Computed values

- Cu3La4O4S4 [I-42m, No. 121]: r2SCAN minimum copper–sulfur bond distance d_min 2.34 Å, minimum lanthanum–oxygen bond distance d_min 2.36 Å
- C14H13AgBF4N5 [P-1, No. 2]: r²SCAN+rVV10 minimum carbon–hydrogen bond distance d_min 1.08 Å, minimum carbon–nitrogen bond distance d_min 1.16 Å, nearest-neighbour spacing d(C–C) 1.38 Å, minimum boron–fluorine bond distance d_min 1.40 Å, minimum silver–nitrogen bond distance d_min 2.13 Å
- In2AuBaSi [I4mm, No. 107]: r2SCAN minimum gold–silicon bond distance d_min 2.46 Å, minimum gold–indium bond distance d_min 2.84 Å, minimum barium–silicon bond distance d_min 3.50 Å
- UNd3K3S8 [R-3m, No. 166]: r²SCAN+rVV10 minimum uranium–sulfur bond distance d_min 2.73 Å, minimum neodymium–sulfur bond distance d_min 2.84 Å, minimum potassium–sulfur bond distance d_min 3.20 Å
- Cu2Mg3(PO4)3 [C2/c]: r²SCAN+U minimum phosphorus–oxygen bond distance d_min 1.53 Å, minimum copper–oxygen bond distance d_min 1.90 Å, minimum magnesium–oxygen bond distance d_min 2.01 Å
- HfPd6Bi [P4/mmm]: r2SCAN minimum hafnium–palladium bond distance d_min 2.79 Å, nearest-neighbour spacing d(Pd–Pd) 2.79 Å, minimum palladium–bismuth bond distance d_min 2.85 Å
- Bi4La5Se [Immm, No. 71]: r²SCAN+rVV10 minimum lanthanum–selenium bond distance d_min 3.17 Å, minimum lanthanum–bismuth bond distance d_min 3.25 Å
- Sr2CePuN4 [P2/m]: r2SCAN minimum plutonium–nitrogen bond distance d_min 2.38 Å, minimum cerium–nitrogen bond distance d_min 2.42 Å, minimum strontium–nitrogen bond distance d_min 2.71 Å
- In11Zr4Sc9 [Cmmm, No. 65]: r2SCAN minimum scandium–zirconium bond distance d_min 2.98 Å, nearest-neighbour spacing d(In–In) 3.07 Å, minimum scandium–indium bond distance d_min 3.12 Å
- AlLa2Si [P21/m, No. 11]: r2SCAN minimum aluminum–silicon bond distance d_min 2.58 Å, minimum lanthanum–silicon bond distance d_min 3.20 Å
- GaBa3Sb3 [Pnma, No. 62]: r²SCAN+rVV10 minimum gallium–antimony bond distance d_min 2.72 Å, minimum barium–gallium bond distance d_min 3.35 Å, minimum barium–antimony bond distance d_min 3.48 Å
- Rb2PaUSe6 [Fm-3m]: r²SCAN+rVV10 minimum uranium–selenium bond distance d_min 2.72 Å, minimum protactinium–selenium bond distance d_min 2.73 Å, minimum rubidium–selenium bond distance d_min 3.85 Å
- ordered Sr0.75Ca0.25Rh2 [R3m, No. 160]: r2SCAN nearest-neighbour spacing d(Rh–Rh) 2.67 Å, minimum calcium–rhodium bond distance d_min 3.13 Å, minimum strontium–rhodium bond distance d_min 3.13 Å
- GaAu7 [Fm-3m, No. 225]: r2SCAN nearest-neighbour spacing d(Au–Au) 2.91 Å, minimum gold–gallium bond distance d_min 2.91 Å
- C11H15N3O3 [P-1]: r²SCAN+rVV10 minimum hydrogen–oxygen bond distance d_min 1.03 Å, minimum hydrogen–nitrogen bond distance d_min 1.05 Å, minimum carbon–hydrogen bond distance d_min 1.08 Å, minimum carbon–nitrogen bond distance d_min 1.16 Å, minimum carbon–oxygen bond distance d_min 1.25 Å, nearest-neighbour spacing d(C–C) 1.39 Å
- Y2Co2AlSn3 [Cm]: r2SCAN minimum cobalt–aluminum bond distance d_min 2.51 Å, minimum cobalt–tin bond distance d_min 2.57 Å, minimum yttrium–cobalt bond distance d_min 2.82 Å
- C8H4Br3N [P21/c]: r²SCAN+rVV10 minimum hydrogen–nitrogen bond distance d_min 1.01 Å, minimum carbon–hydrogen bond distance d_min 1.08 Å, nearest-neighbour spacing d(C–C) 1.37 Å, minimum carbon–nitrogen bond distance d_min 1.37 Å, minimum carbon–bromine bond distance d_min 1.87 Å
- ZnAg4Mg2Y [R-3m, No. 166]: r2SCAN minimum silver–zinc bond distance d_min 2.63 Å, minimum magnesium–silver bond distance d_min 2.76 Å, minimum yttrium–silver bond distance d_min 3.09 Å
- Y2IrGe [P21/m]: r2SCAN minimum iridium–germanium bond distance d_min 2.65 Å, minimum yttrium–iridium bond distance d_min 2.85 Å
- NpBa2Na3O6 [C2/m, No. 12]: r²SCAN+U minimum neptunium–oxygen bond distance d_min 2.15 Å, minimum sodium–oxygen bond distance d_min 2.36 Å, minimum barium–oxygen bond distance d_min 2.64 Å
- NiVSi [P21/m, No. 11]: r2SCAN minimum nickel–silicon bond distance d_min 2.25 Å, minimum vanadium–silicon bond distance d_min 2.46 Å
- AlRhRuV [F-43m, No. 216]: r2SCAN minimum ruthenium–aluminum bond distance d_min 2.59 Å, minimum vanadium–rhodium bond distance d_min 2.59 Å, minimum vanadium–ruthenium bond distance d_min 2.59 Å
- Mn2AgK3Br9 [P-3m1, No. 164]: r²SCAN+U+rVV10 minimum manganese–bromine bond distance d_min 2.58 Å, minimum silver–bromine bond distance d_min 2.71 Å, minimum potassium–bromine bond distance d_min 3.70 Å
- BiIn2Au2 [Cmc21, No. 36]: r2SCAN minimum gold–indium bond distance d_min 2.82 Å, minimum gold–bismuth bond distance d_min 2.87 Å